optB88-vdW on rev-vdW-DF2 geometries predicts that an ordered monolayer of the phosphonic acid C18H39O3P (R-PO(OH)2 → RPO3H* + ½ H2, R = octadecyl) on uncoated θ-TaN(0001) whose outermost layer is Ta (3.84 molecules/nm², 2 per cell) (remark: not checked against measurements; noisy by about 0.05 eV) has a substrate workfunction (WF) before SAM deposition of 5.26 eV.